| compound | space group | system | method | remark | result |
|---|---|---|---|---|---|
| CoTa$_2$O$_6$ (cobalt(II) tantalate) | P4$_2$/mnm | neutral oxygen vacancy (VO), O-rich | r²SCAN+U | - | formation energy 6.73 eV |
| V$_3$Mo$_3$Ge$_2$ | R32 | - | r2SCAN meta-GGA | - | net magnetic moment 0.00 μB per atom |
| Cu$_2$ZnSnSe$_2$S$_2$ | Fmm2 | - | r²SCAN+rVV10 | - | formation energy -0.51 eV per atom |
| Mn4FeGa | C2/m | (001) surface | r2SCAN meta-GGA | - | surface energy 1.75 J/m² |
| Y$_3$AlN(110) | Pm-3m | - | r2SCAN meta-GGA | - | work function 2.63 eV |
| beta-divanadium nitride | - | dilute Co impurity | r2SCAN meta-GGA | - | heat of solution of Co on V's site 1.59 eV; heat of solution of Co on V's site at saturation 1.59 eV; change of volume by one atom of Co on V's site -1.0 Å³ |
| Rb2Na(SO3)(OH)3 | R3 | no spin | r2SCAN meta-GGA | - | density 3.51 g/cm³; cohesive energy 3.56 eV/atom |
| zabuyelite (dilithium carbonate) | C2/c | - | r2SCAN meta-GGA | - | hole self-trapping energy 1.057 eV; depth of the self-trapped hole's level 2.54 eV |
| Y$_3$Pt$_2$Ge$_3$ | Cmcm | interstitial helium (He$_\text{i}$) | r2SCAN meta-GGA | - | change of the cell's net moment with one He atom added 0.00 μB |
| La$_2$O$_2$(SO$_4$) (lanthanum oxysulphate) | C2/c | - | r²SCAN+rVV10 | - | volume 13.6 Å³ per atom |
| Cd$_4$BeTe$_5$(210) | I-4 | - | RPBE | relaxed again to a volume 9% larger than its try's | adsorption energy of H by RPBE 1.56 eV |
| CuTaO$_3$(02-21) | R-3c | - | r2SCAN meta-GGA | - | surface energy 0.88 J/m² |
| Ba$_2$YAgO$_4$ | P4/mmm | - | r2SCAN meta-GGA | - | computed band gap 2.29 eV |
| Ca$_{15}$PbGe$_{16}$O$_{48}$ | Cm | - | r²SCANh | - | volume 10.3 Å³ per atom |
| Rb$_2$LiPO$_4$ | Cmc2$_1$ | gap: HSE06, wavelength: 589, thickness: 500 | r²SCAN+rVV10 | - | computed Kane energy of the transition across the least direct gap 0.00 eV |
| Zr$_4$CuO$_2$ | Cmcm | - | r2SCAN meta-GGA | - | bulk modulus 172 GPa |
| BaSr$_3$Ti$_4$O$_{12}$ | I4mm | - | HSE06 hybrid DFT | - | volume 12.1 Å³ per atom |
| Zr$_{15}$TiO$_{32}$ | P1 | - | DD-r²SCANH with spin-orbit coupling | - | computed band gap 5.24 eV |
| luberoite (Pt$_5$Se$_4$) | - | (001) face | RPBE | - | adsorption energy of O by RPBE 2.26 eV; adsorption energy of OH by RPBE 1.04 eV; adsorption energy of O less that of OH by RPBE 1.22 eV |
| Bi$_7$FeGa$_{16}$S$_{32}$ | I4 | - | r2SCAN meta-GGA | - | net magnetic moment 0.05 μB per atom |
| Sr$_3$Sn$_2$O$_7$ | Cmcm | - | DD-r²SCANH with spin-orbit coupling | - | excess of the least direct gap over the band gap by DD-r2SCANH 0.13 eV |
| YCo$_3$Ni$_2$(11-21) | P6/mmm | - | r2SCAN meta-GGA | - | work function 4.03 eV |
| Fe2CrAl | Fm-3m | no spin | r²SCAN+rVV10 | - | density 7.27 g/cm³; cohesive energy 4.20 eV/atom; states at Fermi level 1.425 per eV per atom |
| Ca2LaTaO6 | P21 | - | the study of doping limits (r²SCAN, against HSE06's band edges) | - | p-type doping limit above the valence-band top 2.05 eV; n-type doping limit below the conduction-band bottom 1.29 eV; lower doping limit 1.29 eV |
| Tl2Cu2SnTe4 | Fmm2 | - | r2SCAN meta-GGA | - | electronic permittivity by r2SCAN 15.26 |
| HfCoPt$_2$ | P4/mmm | - | r2SCAN meta-GGA | - | density 17.21 g/cm³; energy above competing phases 22 meV/atom; cohesive energy 6.47 eV/atom; states at Fermi level 0.24 per eV per atom |
| α-BaZn$_2$As$_2$ | - | - | r²SCAN+rVV10 | - | density 6.09 g/cm³; energy above competing phases -121 meV/atom; cohesive energy 3.19 eV/atom |
| HgZnTe$_2$ | P-4m2 | - | r²SCAN+rVV10, Reuss's bound at 300 K | - | Reuss bulk modulus at 300 K by r2SCAN 46.3 GPa |
| SrWN3 | P1 | - | r2SCAN meta-GGA | - | density 7.25 g/cm³; energy above competing phases 53 meV/atom; cohesive energy 5.64 eV/atom |
| SrCaCrNbO6 | Pc | (010) surface | r2SCAN meta-GGA | - | surface energy 1.50 J/m² |
| D022 titanium trialuminide(101) | - | - | r2SCAN meta-GGA | - | work function 4.38 eV |
| TbSnGe(111) | Cmcm | - | r²SCAN+rVV10 | - | surface energy 1.05 J/m² |